Calculated properties

Formula	Symmetry	System	Theory	Remark	Result
GaF$_3$	Cmcm	T/K = 300	r2SCAN meta-GGA	-	κ$_L$ along a in a single 100 nm grain 4.1 W/m·K; b-axis lattice thermal conductivity of a single 100 nm grain 3.6 W/m·K; grain-interior phonon thermal conductivity parallel to c at 100 nm grain size 5.2 W/m·K
Ba$_2$AgTeO$_6$	I4/m	-	r2SCAN and HSE06	-	static relative permittivity 17.8
PbFe3(PO4)(SO4)(OH)6	R3m	at 300 K	r2SCAN+U	-	κ$_{lat}$ (a axis) 1.1 W/m·K; κ$_L$ along b 1.1 W/m·K; c-axis phonon thermal conductivity k$_{ph}$ 0.96 W/m·K
Eu$_2$GeS$_4$	P2$_1$	-	r2SCAN and HSE06	-	max. polar LO freq. 419 cm⁻¹
MoOF$_3$	Cm	-	r2SCAN+U+rVV10 and HSE06	-	static relative permittivity 13.7
hexagonal GaP	-	-	r2SCAN meta-GGA	-	implicit (volume expansion) part of the temperature derivative of the energy gap at 300 K -0.03 meV/K; ΔE$_g$ from zero-point lattice expansion -14 meV; thermal expansion contribution to the band gap renormalization at 300 K (including zero-point expansion) -18 meV
NdP$_5$	P2$_1$/m	T/K = 300	r2SCAN meta-GGA	-	third- to second-order force ratio F$_3$/F$_2$ in percent at classical thermal displacements 16; percentage contribution of four-phonon processes to the scattering of heat-carrying phonons 4; 100 × κ$_C$/(κ$_P$ + κ$_C$) 1
Sr$_2$CaPN	P4/mmm	-	r2SCAN + SOC	The undoped crystal's own electrons and holes change the coefficient by 10 μV/K or more up to 10¹⁹ per cm³ at 900 K, and the second set's often at heavier doping and lower temperature too. Those values hang on the gap, and on giving electrons and holes the same relaxation time. r2SCAN usually makes a gap too narrow. HSE06 gives these bands a gap of 1.06 eV	intrinsic conductivity per unit relaxation time (σ/τ) at T = 600 K 0.0053 ×10¹⁸ per Ω m s; intrinsic conductivity per unit relaxation time (σ/τ) at T = 900 K 0.084 ×10¹⁸ per Ω m s
Ba$_3$TiS$_5$	I4/mcm	-	r2SCAN+rVV10	-	vibrational Helmholtz free energy at 50 K 31 meV per atom; vibrational Helmholtz free energy at 100 K 26 meV per atom; vibrational Helmholtz free energy at 200 K 4 meV per atom; vibrational Helmholtz free energy at 298 K -29 meV per atom; vibrational Helmholtz free energy at 600 K -171 meV per atom; vibrational Helmholtz free energy at 1000 K -419 meV per atom
Ag$_2$CdGeS$_4$	Pmn2$_1$	-	r2SCAN meta-GGA	-	electron polaron coupling constant α 0.460; electron polaron stabilization energy 14 meV; electron polaron effective mass 0.18 m₀; hole Fröhlich coupling constant 1.03; polaronic binding energy of a hole 31 meV; average energy of the polar longitudinal-optic modes 30 meV
CaP$_2$S$_6$	C2/c	T/K = 600	r2SCAN meta-GGA	-	median MFP of heat-carrying phonons 1.7 nm; median group velocity of heat-carrying phonons 2.0 km s⁻¹; median phonon lifetime (heat-carrying modes) 1.0 ps
GaAlCrF6	C2	-	r2SCAN+U	without LO-TO splitting	ω$_{max}$(Γ) 575 cm⁻¹
Ca(PF6)F	P-1	-	r2SCAN meta-GGA	-	specific heat at constant volume at 298 K 0.807 kJ/(kg K)
GdRu$_2$B$_2$	Fddd	-	r2SCAN meta-GGA	-	u$_{rms}$(B) along a at 298 K 0.095 Å; B rms displacement from equilibrium along b, ⟨u_b²⟩^(1/2), at 298 K 0.078 Å; root mean square atomic displacement (B, ∥ c, 298 K) 0.086 Å
MgPtF6	R-3	holes	HSE06 + SOC	The holes are so heavy that they may hop rather than move in bands, which the calculation assumes	maximum PF/τ at 300 K 7.8 ×10¹⁰ W/(m K² s); maximum PF/τ at 600 K 5.5 ×10¹⁰ W/(m K² s); maximum PF/τ at 900 K 4.0 ×10¹⁰ W/(m K² s)
Ta2N	P-31m	-	r2SCAN meta-GGA	-	mean onsite force constant of the tantalum atoms 296 N/m; mean onsite force constant of the nitrogen atoms 278 N/m